Computed values

Crystal & Method & Remark & Electronic dielectric constant & Static dielectric constant \\
\hline
amorphous Zr-doped Ta$_{2}$O$_{5}$ (12 cation % Zr) & r2SCAN+rVV10 & a learned potential made the glass & 4.30 & 20.1 \\
a-(Hf$_{0.76}$Si$_{0.24}$)O$_{2}$ & r2SCAN+rVV10 & a learned potential made the glass & 3.80 & 15.4 \\
a-Al-Ca-P-O (cation ratio Al:Ca:P = 55:26:19) & r2SCAN+rVV10 & a learned potential made the glass & 2.68 & 8.50 \\
amorphous germanium-silicon-arsenic-selenium (9 at.% Ge, 10 at.% Si, 27 at.% As and 54 at.% Se) & r2SCAN+rVV10 & a learned potential made the glass & 6.78 & 9.26 \\